Calculated properties

Calculations on the (010) surface plane of rubidium aluminum oxide RbAlO2 [Pna2_1, #33] (8.0 Å film) with PBEsol yield a VBM depth below vacuum of 4.6 eV.
With PBE, we obtain for a neutral vacancy on the selenium sublattice (V_Se) in ordered ZnSe0.5S0.5 [P-4m2, #115] (under +2% of biaxial strain in the (001) plane, 32-atom cell, from the pure elements) (remark: doubtful: it includes the strain energy of another functional's geometry) a formation energy of 3.2 eV.
Calculations on a (111) film of CaCd3 (about 13 Å thick) with r2SCAN+D4 (remark: doubtful) yield an average DOS within approximately ±0.2 eV of the Fermi level of 0.488 states/eV per atom.
Calculations on the hafnium aluminum niobium carbide Hf2Al3NbC6 [C2, #5] with r2SCAN (remark: doubtful: it includes the strain energy of another functional's geometry) yield a mixing enthalpy with respect to C2/m Hf5NbC6 and C2/m Al5NbC6 of 104.1 meV atom⁻¹.
Calculations on the (001) surface plane of magnesium oxide MgO [Pm-3n, #223] (3.8 Å film) with HSEsol yield a computed direct band gap of 0.732 eV. When bulk MgO (Fm-3m) is measured, the band gap is 7.83 eV.
Calculations on a neutral vacancy on the silicon sublattice (V_Si) in lithium silicide Li2Si [R-3m, #166] (24-atom cell) with r2SCAN+D3(BJ) yield an average DOS within approximately ±0.4 eV of the Fermi level of 0.252 states/eV per atom.
With PBE, we obtain for a neutral vacancy on the oxygen sublattice (V_O) (site 6 of 6) in ordered Mg0.5Zn0.5O [P3m1, #156] (36-atom cell, from the pure elements) a formation energy of 4.3 eV.
With PBE+D3(BJ), we obtain for CuPt-ordered GaP0.5As0.5 [R3m, #160] a V/N of 22 Å3/atom.
Calculations on the (110) surface plane of zinc-blende BP [F-43m, #216] (12.8 Å film) with r2SCAN+D3(BJ) yield an EA of 5.0 eV.
Calculations on a neutral Si-on-Pt antisite in orthorhombic PtSi [Pnma] (32-atom cell) with optB88-vdW yield an average DOS within approximately ±0.4 eV of the Fermi level of 0.284 states/eV per atom.
With PET-OMat-S (machine-learned potential), we obtain for the (11-20) surface plane of Ti [P6/mmm, #191] (11.3 Å film) a surface energy per unit area of 1.8 J/m^2. Experiment gives Ti (phase not stated) a mean surface energy of 1.7 J/m² (high temperature, printed temperature unit doubtful).
Calculations on the (110) surface plane of intermetallic CoNiAl2 [P4/mmm, #123] (6.0 Å film) with PBEsol yield a surface energy per unit area of 2.1 J/m^2.
Calculations on the (010) surface plane of ordered NbAs0.5P0.5 [Imm2, #44] (5.1 Å film) with PBE (remark: doubtful: it includes the strain energy of another functional's geometry) yield a surface energy per unit area of 2.5 J/m^2.
With optB86b-vdW, we obtain for the (001) surface plane of ruthenium palladium silicide RuPdSi2 [P2_1, #4] (4.7 Å film) an EA of 4.9 eV.
Calculations on neutral magnesium on the zinc site (Mg_Zn) (site 1 of 5) in magnesium zinc oxide MgZn5O6 [P3m1, #156] (36-atom cell) with HSE06@PBE yield a computed maximum gap around the Fermi energy of 2.886 eV and a computed energy gap between occupied and unoccupied states of 2.886 eV.
With r2SCAN, we obtain for the (10-10) surface plane of intermetallic Mg2Pb [P-3m1, #164] (8.8 Å film) an average distance from each atom to its closest neighbor of 3.026 Å, a slab thickness between the outermost nuclei of 6.439 Å and a minimum interatomic distance of 3.006 Å.